Simulation summary

(010)-oriented URuB$_4$ surface (space group #65), slab thickness = 14.0 Å by r2SCAN+rVV10 → DOS within ~0.2 eV of E$_F$ 0.914 states/eV per atom
AgHS (space group #12), S-site F, 1 in every 16 substituted by DFT-r2SCAN → substitution energy -0.6 eV
Nb$_4$NiAs (space group #124) by MACE-MPA-0 (machine-learned potential) (remark: without LO-TO splitting) → highest phonon wavenumber at q = 0 (without LO–TO splitting) 231 1/cm
Nb$_3$W$_4$Mo$_4$ (space group #12) by PET-OMat-S (machine-learned potential) → lowest optical phonon frequency at Γ (imaginary shown as negative) 65.28 1/cm
La$_6$Ir$_2$CoAu (space group #146), Ir-site Pt (next to 1 Co and 6 La), 1 in every 6 substituted by mBEEF (remark: doubtful: it includes the strain energy of another functional's geometry) → substitution energy -0.8 eV
ScZrNi2 (space group Fm-3m), (110) surface, 11.1 Å film by SevenNet-l3i5 (machine-learned potential) → E$_{surf}$ 1.0 J/m2
ordered InSn$_{0.5}$Si$_{0.5}$O$_3$ (space group #157) by HLE16 → mean high-frequency relative permittivity 3.401, optical absorption threshold at 10 per micron 3.681 eV, reflectance R at λ = 589 nm 10.34 %, index of refraction n for 589 nm light 1.948, absorption index k at 589 nm 0.000, index of refraction n for 193 nm light 1.782
ordered W$_{0.4}$Mo$_{0.6}$S$_{1.2}$Se$_{0.8}$ (space group #8), free-standing 2D crystal, layer count 1 by HSE06+D3(BJ) → conduction band minimum below the vacuum level 3.9 eV
nickel metavanadate (space group #38) by r2SCANh → calculated max. energy gap near E$_F$ 2.550 eV, calculated E$_{gap}$ (HOMO-LUMO) 2.550 eV, maximum local spin moment 1.707 μB
Pd$_2$Au$_5$Zn (space group #55), neutral Au antisite on the Pd site, 32-atom host supercell by DFT-r2SCAN → DOS within ~0.4 eV of E$_F$ 0.251 states/eV per atom
ordered Sn$_{0.4}$Si$_{0.2}$Ge$_{0.4}$ (space group #8) by DFT-HSE06 → E$_f$ 0.1 eV per atom
ordered RhGa$_{0.25}$Al$_{0.75}$ (space group #123), Rh-site Au, 1 in every 16 substituted by DFT-r2SCAN → lattice constant a 4.235 Å, c lattice constant 5.999 Å, mean dopant–neighbour distance over the 8 closest atoms 2.657 Å, relative change in mean atomic volume 1.310 %
Zr$_2$Ir$_6$B (space group #123), Zr-site W, 1 in every 8 substituted by DFT-r2SCAN → DOS within ~0.4 eV of E$_F$ 0.385 states/eV per atom
(100)-oriented ordered In$_{0.6}$Ga$_{0.4}$P surface (space group #119), slab thickness = 8.0 Å by v2-sregTM → E$_{vac}$ − E$_{VBM}$ 5.3 eV
MgSc3In2, (110) film, about 8 Å thick, with Tl for the outermost In by HSEsol → E$_{vac}$ − E$_F$ 4.1 eV
Ba$_4$ZnAl (space group #123), neutral native Ba interstitial, 24-atom host supercell by DFT-HSE06 → DOS within ~0.4 eV of E$_F$ 0.801 states/eV per atom
(110)-oriented CaZnP surface (space group #12), slab thickness = 3.7 Å by HSEsol → conduction band minimum below the vacuum level 3.2 eV
TaWSe$_3$Te (space group #156) by DFT (LDA) → DOS within ~0.4 eV of E$_F$ 0.429 states/eV per atom
(100)-oriented Y$_2$Pd$_2$Cu$_3$ surface (space group #12), slab thickness = 4.4 Å by SG4 (remark: doubtful: it includes the strain energy of another functional's geometry) → E$_{surf}$ 1.4 J/m2
(100)-oriented VMoRu surface (space group #129), slab thickness = 7.5 Å by DFT-r2SCAN → DOS within ~0.2 eV of E$_F$ 0.899 states/eV per atom
CoPt2Cu2 (space group R-3m), (10-11) surface, 9.2 Å film by DFT-r2SCAN → magnetic moment per atom 0.5 Bohr magnetons per atom
ordered Mg$_{0.5}$Cd$_{0.5}$Te$_{0.25}$Se$_{0.75}$ (space group #5) by DFT-r2SCAN → volume 29 Å^3/atom
ScTeSe (space group #63) by HISS (remark: doubtful: the k-points may have missed a band edge, or a crossing of bands) → DOS within ~0.4 eV of E$_F$ 0.069 states/eV per atom
purple plague (AuAl$_2$), Al-site Mn, 1 in every 16 substituted by DFT-r2SCAN → substitution energy 0.7 eV
PdZrMoSe$_6$ (space group #8) by MACE-MPA-0 (machine-learned potential) (remark: doubtful: it includes the strain energy of another functional's geometry) → E$_f$ -0.6 eV per atom
NiHfAs$_2$ (space group #129) by DFT (LDA) → bulk modulus K 157 GPa
Cu$_2$SiSSe$_2$ (space group #36) by DFT-r2SCAN → electron band mass 0.18 m_e
La2Ni2O5 (space group P42/m) by TM → E$_f$ -2.4 eV per atom
(11$\bar{2}$0)-oriented Rh$_3$Zn$_2$Sb surface (space group #164), slab thickness = 4.3 Å by DFT-r2SCAN → DOS within ~0.2 eV of E$_F$ 0.677 states/eV per atom
SnZnS$_2$, free-standing 2D crystal by r2SCAN+D3(BJ)-ATM (remark: doubtful) → conduction band minimum below the vacuum level 4.0 eV
Nb$_3$TaC$_3$ (space group #63) by PET-OMAD-S (machine-learned potential) → Debye characteristic temperature from elastic data 521.1 K
CoPdNi$_2$Te$_6$ (space group #146), Ni-site Mn (next to 1 Pd and 6 Te), 1 in every 6 substituted by DFT-r2SCAN (remark: doubtful: it relaxed to a cell whose proportions differ from the given one's by over 8%) → DOS within ~0.4 eV of E$_F$ 0.591 states/eV per atom, electron spin polarization in an energy window around E$_F$ -4.88 %, net μ$_{spin}$ per cell 5.696 μB, maximum local spin moment 3.821 μB